Calculated properties

crystal	symmetry	system	functional	remark	result
tetragonal MoGaO₄F	P4/nmm, tetragonal	-	SCAN+rVV10	doubtful: it includes the strain energy of another functional's geometry	formation energy -2.3 eV per atom
orthorhombic Cu₂Pd₅Sb	Fmmm, orthorhombic	substitutional lead on the antimony site, substitution level 1/4	DFT (r2SCAN)	-	substitution energy 0.8 eV
hexagonal Sn₃In	P6̄m2, hexagonal	(112̄0) facet, film 6.6 angstroms in thickness	DFT (r2SCAN)	doubtful: the k-mesh, or the interpolation on it, may be too coarse	density of states within about 0.2 eV of the Fermi level 0.351 states/eV per atom
rhombohedral AlCoF₆	R3̄, rhombohedral	-	PET-OMat-S (machine-learned potential)	-	shear modulus (Hill average) 39.30 GPa; Young's modulus (Hill average) 85.43 GPa; elastic constant C11 81.05 GPa; elastic constant C12 -18.02 GPa; elastic constant C13 26.87 GPa; elastic constant C33 105.6 GPa